Calculated properties

With r²SCAN, we obtain for an O vacancy with added 2 H near the interface of SiO2 on the polar faces of 4H-SiC (2.6 Å into the amorphous SiO2 from interface 1, the Si face, (0001), of 4H-SiC against SiO2) (remark: one site in one model; not checked against measurements) a binding energy (positive if bound) relative to 2 separate atoms of interstitial H 4.1 Å into the amorphous SiO2 (Fermi level at mid-gap of 4H-SiC) of 3.07 eV and a binding energy (positive if bound) relative to 2 separate atoms of interstitial H 4.1 Å into the amorphous SiO2 (Fermi level at the CBM of 4H-SiC) of 2.82 eV.